Computed values

crystal & space group & system & functional & remark & result & lab value \\
\hline
TiSi & Cmmm & (100) surface, 9.1 Å film & PBE & - & surface energy 1.58 J/m² & - \\
WSSe & Cm, monoclinic & two-dimensional (2D) nanosheet, 2 layers & HSE06@PBE & doubtful & electron affinity 3.61 eV & - \\
Ga$_{4}$AlSb$_{5}$ & Cm, monoclinic & P$_\text{Sb}$ (site 1 of 5), 1 in 15 & r2SCAN & - & substitution energy -0.32 eV & - \\
MoO3 & - & sheet & HSE06@PBE & - & calculated widest gap near the Fermi level 3.230 eV; calculated gap between filled and empty levels 3.230 eV & - \\
B$_{2}$NP & R3m, rhombohedral & Vac$_\text{N}$ (q = 0), 28-atom cell & PBEsol & - & calculated widest gap near the Fermi level 0.539 eV; calculated gap between filled and empty levels 0.000 eV & - \\
AlN & - & sheet & HSE06 & - & electron affinity 2.08 eV & - \\
In$_{3}$Ga$_{2}$AlP$_{6}$ & Cm, monoclinic & Pb$_\text{Ga}$ (site 2 of 2), 1 in 6 & r2SCAN & doubtful & net spin moment of the cell 0.498 μB; largest spin moment on one atom 0.058 μB & - \\
NiMoP$_{2}$ & P6$_{3}$/mmc, hexagonal & Nb$_\text{Mo}$, 1 in 8 & PBE & - & density of states within about 0.4 eV of the Fermi level 0.334 states/eV per atom & - \\
(0001) hexagonal NbSi$_{2}$ surface & - & 8.8 Å film & LDA & - & work function 4.25 eV & NbSi2 (P6222): work function 4.19 eV (298 K) \\
ZnCd3S2Se2 & Pm & - & Stillinger-Weber (force field) & - & energy of mixing from Zn2SSe and Cd2SSe in the R3m structure 21.25 meV/atom & - \\
PbSi2Ge3 & Cm & Al substituting for Si (site 2 of 4), 12.5% Al & PBEsol & - & lattice constant a 21.44 Å; lattice constant b 4.065 Å; lattice constant c 7.140 Å; mean distance from the doped site to its 4 nearest neighbours 2.472 Å; change in volume per atom 0.447 % & - \\
(11$\bar{2}$0) Al$_{4}$PAs$_{2}$Sb surface & P3m1, trigonal & 6.1 Å film & PBE & - & calculated smallest direct gap 0.697 eV & - \\
In$_{4}$PSb$_{3}$ & Pmm2, orthorhombic & Vac$_\text{In}$ (q = 0) (next to 1 P and 3 Sb), 32-atom cell & LAK & - & calculated widest gap near the Fermi level 0.242 eV; calculated gap between filled and empty levels 0.000 eV & - \\
2H-WTe$_{2}$ & - & two-dimensional (2D) nanosheet, 3 layers & optB88-vdW & - & electron affinity 3.92 eV & - \\
(010) TaMo surface & Cmmm, orthorhombic & 14.0 Å film & PBE & - & work function 4.64 eV & - \\
MgSc$_{2}$Ga$_{2}$ & P4/mbm, tetragonal & Ga$_\text{i}$ (q = 0), 30-atom cell, from the pure elements & MS2 & doubtful: it includes the strain energy of another functional's geometry & formation energy 0.66 eV & - \\